Calculated properties

compound; symmetry; case; theory; result
Nb₄InSnC₂; P6̄m2; -; r2SCAN; cell volume per atom 15.9 Å3/atom
Mn₂CrSnS₆; R3; -; SevenNet-0 (machine-learned potential); "polycrystalline shear modulus in the Voigt-Reuss-Hill approximation 22.89 GPa; Hill-averaged Young's modulus 58.48 GPa; elastic tensor component C11 84.18 GPa; elastic tensor component C12 36.00 GPa; elastic tensor component C13 25.70 GPa; elastic tensor component C33 59.94 GPa"
Ba₂CoZnO₂S₂; P3m1; using the Sr₂CoZnO₂S₂ cell parameters; PBEsol; "optical reflectivity at a wavelength of 589 nm 16.62 %; refractive index at a wavelength of 589 nm 2.337; extinction coefficient k at 589 nm 0.275; refractive index at a wavelength of 193 nm 2.276; extinction coefficient k at 193 nm 1.107"
AlHBrI; P3̄m1; -; LDA; E_form -0.48 eV/atom